According to transition-state theory on r2SCAN+rVV10 with PBEsol's prefactor, an adsorbed Bi monomer at a type-B step (triangular microfacet) on Pt(111) (remark: this method missed its lab check on barriers; the slab's magnetism may be an artefact) has a hopping rate per path for step descent at 25 °C of 150 s⁻¹, a hopping rate per path for step descent at 100 °C of 15000 s⁻¹, a hopping rate per path for step descent at 250 °C of 3e+06 s⁻¹ and a hopping rate per path for step descent at 400 °C of 5.5e+07 s⁻¹. At the transition-state theory on PBEsol with r2SCAN+rVV10's prefactor level, an adsorbed Bi monomer at a type-B step (triangular microfacet) on Au(111) (remark: the same calculation in r2SCAN+rVV10 missed its lab check on barriers) shows a hopping rate per path for step descent at 25 °C of 8.2 s⁻¹, a hopping rate per path for step descent at 100 °C of 1600 s⁻¹, a hopping rate per path for step descent at 250 °C of 640000 s⁻¹ and a hopping rate per path for step descent at 400 °C of 1.8e+07 s⁻¹.